First-principles data

Crystal & Case & Theory & Remark & Result \\
\hline
Co at the coincidence interface of Mo(110) with N-terminated TiN(111) & one solute atom per 0.98 nm², matched at 14:13 surface cells, rotated by 0.8°, TiN strained by 0.2% and -2.7% & DFT-PBEsol & the same calculation in r2SCAN missed its lab check; an idealized interface, with no sites tried inside the TiN; the fracture surfaces are metastable & Rice-Wang change in the work of separation per solute atom (negative if embrittling) (solute on the Mo fracture surface) -0.65 eV \\
Si segregated to the coincidence interface between Rh(111) and Ti(0001) & Γ = 1/1.00 atoms/nm², 16:13 interface supercell, twisted by 13.9°, Ti lattice strained 1.6% and 1.6% & RPBE & the same calculation in r2SCAN missed its lab check; an idealized interface, with no sites tried inside the Ti; a lower structure may exist; the conductor would break within itself first & Rice-Wang change in the work of separation per solute atom (negative if embrittling) (solute on the Rh fracture surface) -0.55 eV \\
interstitial B at the Σ3 (112)[1$\bar{1}$0] symmetric tilt grain boundary in fluorite CoSi$_{2}$ & area per solute atom of 1.04 nm² & DFT (r2SCAN) & not checked against measurements; it's nearly two separate defects in one place; the fracture surfaces are metastable; the host has moments that may be an artifact & Rice-Wang change in the work of separation per solute atom (negative if embrittling) (solute at its most stable site on either fracture surface) -1.10 eV; change in the work of separation per area (solute at its most stable site on either fracture surface) -0.17 J/m²; free-surface segregation energy from its most stable form, which pushes one Co off its site into an interstice, in bulk CoSi2 (negative if bound) (solute at its most stable site on either fracture surface) -1.31 eV \\
Sn at the coincidence-site interface formed by Ru(0001) and 3C-SiC(111) with Si termination & 1 solute per 0.76 nm², 4:3 surface unit cell match, twist angle 30°, SiC strain 1.4% and 1.4% & RPBE & the same calculation in r2SCAN missed its lab check; an idealized interface, with no sites tried inside the SiC & Rice-Wang change in the work of separation per solute atom (negative if embrittling) (solute on the Ru fracture surface) -1.52 eV \\